Calculations on the reaction O-H* + RuO4 → O-RuO3(OH)* at a full inhibitor layer of 1,2,4-triazole (bound by triazole + OH* → C2H2N3* + H2O; 3.4 per nm²) on a-SiO<sub>2</sub> (4.1 OH/nm²) (1.45 nm² cell, gas at 10 Pa) with transition-state theory on optB88-vdW//r²SCAN+rVV10 (remark: not checked against measurements; an unconfirmed saddle; one patch of a glass that a learned potential made; the product can fall back, so it assumes a further step that takes 1 s; the slab has a lower form; with estimated vibrations) yield a log10 of the net rate per site in s⁻¹, ignoring competing reactions (150 °C) of -27.3, a log10 of the net rate per site in s⁻¹, ignoring competing reactions (250 °C) of -24.4 and a log10 of the net rate per site in s⁻¹, ignoring competing reactions (350 °C) of -22.4. Calculations on N on O's site in bixbyite In2O3 [Ia-3] (charge -1, C1 symmetry, local vibrational mode: the only one, mainly a stretch of In-N) with r2SCAN yield a share of the mode's kinetic energy (on the defect's N) of 0.85, a share of the mode's kinetic energy (on an In 2.10 Å from the defect's N) of 0.02 and an angle of the motion from a ⟨111⟩ direction (for the defect's N) of 20 degrees. With r²SCAN+rVV10, we obtain for the reaction MeSH → SMe* + H* (by S-H scission; MeSH = methanethiol) on bare Mo(110) (1.12 nm² cell) a Bader charge of the reacting S atom at the transition state of -0.34 e and a Bader charge of the reacting H atom at the transition state of -0.06 e. With LAK on r²SCAN geometries, we obtain for a Zn atom (bonded to 5 O; 3.26 Å from the defect) at interstitial H (charge -1; as a hydroxyl; nearest metals In at 2.5 Å, In at 2.5 Å, In at 2.7 Å, Zn at 2.8 Å and Zn at 2.8 Å) in amorphous InGaZnO<sub>4</sub> generated with a cooling rate of 3 K/ps (remark: such values missed their lab check; a learned potential made the glass; it may ionize in a larger cell; metals trap two of the electrons, and in HSE06 such forms are almost never as stable as charge +1; includes a lasting rearrangement of the glass) a quadrupole coupling C_Q of ⁶⁷Zn of -11.5 MHz. With RPBE, we obtain for MgCu4In [F-43m] (remark: not checked against measurements) a squared Drude plasma energy of 45.8 eV². With DD-PBE0 on r²SCAN geometries, we obtain for an extra Sn atom in amorphous Si3N4 (mean over cells' lowest sites) (remark: not checked against measurements; a learned potential made the glass; the guest binds to a flaw of the glass in some cells; a charge between them is left out, as it didn't stay on the guest) a transition level above valence band (+2/0) of 2.37 eV. With PBEsol on r²SCAN geometries, we obtain for interstitially incorporated Rh in amorphous Ti<sub>37</sub>Al<sub>27</sub>C<sub>36</sub> (relaxed from the largest voids, mean over sites) (remark: the same calculation in r2SCAN missed its lab check; a learned potential made the glass; other atoms move most in some hops; some hops don't start from their lowest state; single hops understate the barrier to diffusion) a barrier of the easiest single hop of 0.78 eV and a solution energy at the easiest hop's saddle (against bulk Rh) of -0.66 eV. Calculations on perovskite-type CaTiO<sub>3</sub> ((111) film at 0% biaxial strain, space group Pnma, pseudocubic axes a ≤ b ≤ c) with LDA (remark: not checked against measurements) yield a lattice constant a of 3.750 Å, a lattice constant b of 3.783 Å, a lattice constant c of 3.783 Å, a volume per formula unit of 53.67 Å³, a mean bond angle at the anions that join octahedra of 153.2 degrees and a largest deviation of a cell angle from 90° of 0.5 degrees.